DFT results

DFT (r2SCAN) run on D023-VAl3 [I4/mmm] finished: mean interband ε″ (800–2500 nm) = 31